CsRe2P2 (I4/mmm)
functional: r²SCAN+rVV10, from the optical spectrum
intraband plasma energy ħω_p: 4.12 eV

monoclinic YCCl (C2/m, no. 12)
functional: r²SCAN+rVV10, from the optical spectrum
intraband plasma energy ħω_p: 2.62 eV

cubic LiAuZn2 (Fm-3m, no. 225), wavelength: 633, thickness: 10
functional: r²SCAN, from the optical spectrum
intraband plasma energy ħω_p: 8.63 eV

tetragonal Mg4Hg3P2 (I4/mmm, no. 139)
functional: r²SCAN, from the optical spectrum
intraband plasma energy ħω_p: 6.05 eV

LuPdZn (P-62m), wavelength: 633, thickness: 10
functional: PBE, from the optical spectrum
intraband plasma energy ħω_p: 3.74 eV

cubic LiTlGe (F-43m, no. 216)
functional: r²SCAN, from the optical spectrum
intraband plasma energy ħω_p: 2.83 eV

Ca3Au4 (R-3)
functional: r²SCAN, from the optical spectrum
intraband plasma energy ħω_p: 3.58 eV

cubic ScCo2Al (Fm-3m, no. 225)
functional: r²SCAN, from the optical spectrum
intraband plasma energy ħω_p: 3.23 eV

cubic Y2PtAg (Fm-3m, no. 225)
functional: r²SCAN, from the optical spectrum
intraband plasma energy ħω_p: 5.22 eV

rhombohedral K2Cu5P3 (R3m, no. 160)
functional: r²SCAN+rVV10, from the optical spectrum
intraband plasma energy ħω_p: 4.30 eV

P-Ti3AlC
functional: r²SCAN, from the optical spectrum
intraband plasma energy ħω_p: 3.14 eV

hexagonal Sr2GaSiC6 (P-6m2, no. 187)
functional: r²SCAN, from the optical spectrum
intraband plasma energy ħω_p: 4.24 eV

Li2MgCd (Fm-3m)
functional: r²SCAN, from the optical spectrum
intraband plasma energy ħω_p: 7.42 eV

orthorhombic Zr3Cu4Si4 (Immm, no. 71)
functional: r²SCAN, from the optical spectrum
intraband plasma energy ħω_p: 3.44 eV

PdGa2Al3 (I4cm)
functional: r²SCAN, from the optical spectrum
intraband plasma energy ħω_p: 4.13 eV

Li6NiZn2Si3 (I-4m2)
functional: r²SCAN, from the optical spectrum
intraband plasma energy ħω_p: 4.42 eV

tetragonal Li2AlSi3 (P-4m2, no. 115)
functional: r²SCAN, from the optical spectrum
intraband plasma energy ħω_p: 4.67 eV

marcasite-type copper diselenide
functional: r²SCAN+rVV10, from the optical spectrum
intraband plasma energy ħω_p: 4.78 eV
expt.: CuSe2 (phase not stated): plasma energy = 5.4 eV (approximate, free-carrier part with interband transitions removed, reflectivity Drude-oscillator fit)

orthorhombic NaLi2Ni2N2 (Cmmm, no. 65)
functional: r²SCAN+rVV10, from the optical spectrum
intraband plasma energy ħω_p: 5.15 eV

CaCu5-type SrCu5 (P6/mmm)
functional: r²SCAN, from the optical spectrum
intraband plasma energy ħω_p: 5.82 eV

tetragonal Ti2Ag2Al (I4/mmm, no. 139), wavelength: 300, thickness: 10
functional: PBEsol, from the optical spectrum
intraband plasma energy ħω_p: 4.09 eV

cubic Li2PdZn (F-43m, no. 216), wavelength: 633, thickness: 10
functional: PBE, from the optical spectrum
intraband plasma energy ħω_p: 6.38 eV

rhombohedral Ga6PbSi4 (R-3c, no. 167)
functional: r²SCAN, from the optical spectrum
intraband plasma energy ħω_p: 4.99 eV

trigonal TlInTe (P-3m1, no. 164), wavelength: 633, thickness: 10
functional: r²SCAN+rVV10, from the optical spectrum
intraband plasma energy ħω_p: 3.50 eV